Calculated properties

When the second transition state of V-O bond breaking during aqueous etching of V2O5 with HCl (modeled by the VO(OH)2-OVO(OH)2 cluster) (3 further explicit waters, etchant at 1 mol/L, its parts already together, a path on which the metal first binds the new group; at this point: V-O breaks) is calculated with ωB97M-V/SMD//B3LYP-D4, the V-O Wiberg bond order (bond to the leaving group) is 0.07, the intrinsic atomic orbital charge on the central V is 1.33 e and the intrinsic atomic orbital charge on the leaving O is -0.77 e.
We ran DD-PBE0 on HSE06 geometries on a nearest-neighbor Au_Si–C_i pair in Si-I (charge -2, spin 1/2, about Cs symmetry, nucleus: Si with 1 C at 1.86 Å, 3 Si at 2.30 to 2.49 Å and 1 Au at 2.42 Å, 1.86 Å from the atom with the most spin) (remark: another electronic state than HSE06's) and found that its net spin on the atom (in its Voronoi cell) is 0.016 electrons.